SevenNet-l3i5 (machine-learned potential) gives Ti2PbBaO6 (space group Pmm2) a volume of 13 Å³ per atom.

In experiments on SnO2 (tetragonal, P42/mnm), the formation enthalpy is -577.6 kJ/mol (298.15 K). rSCAN gives SnO2 (space group I-4) (remark: doubtful: it includes the strain energy of another functional's geometry) a formation energy of -1.4 eV per atom.

DFT-PBE gives TiZrGe2 (space group P4/mmm) (remark: without LO-TO splitting) a highest zone-center phonon of 270 cm⁻¹.

DFT-PBE gives Co2MnGe (space group Fm-3m) a volume of 12 Å³ per atom.

GFN1-xTB (tight binding) gives Ge2Si (space group P3m1) (uniaxial strain ε = -0.75% along [11-20]) an energy relative to the unstrained cell of 0.436 meV/atom and a uniaxial stress, positive in tension of -0.791 GPa.

DFT-PBE predicts that RuTiBa2O6 (space group Fm-3m) has a density of states at the Fermi level of 0.230 states/eV per atom, a spin polarisation near the Fermi level of -99.93 % and a largest spin moment on one atom of 1.064 μB.

PET-MAD-S 1.6 (machine-learned potential) gives B2 RhAl (space group Pm-3m) a volume of 13 Å³ per atom.

PBE+D3(BJ) gives PbZnI4 (space group P3m1) (-1.2% biaxial strain in the (0001) plane) a strain normal to the (0001) plane of 0.832 %.

As measured, SiSe2 (phase not stated) has a band gap of 2.4 eV. HSE06@PBE gives SiSe2 (space group P3121) a calculated band gap of 2.3 eV.

DFT (LDA) predicts that As2STe2 (space group R3m) has a calculated band gap of 0.2 eV.

DFT-PBEsol predicts that InScN2 (space group P4/mmm) has a lowest optical phonon at the zone centre (negative if imaginary) of 151.4 cm⁻¹.

MACE-MPA-0 (machine-learned potential) gives Hf2Ge2TeO (space group P4mm) a volume of 18 Å³ per atom.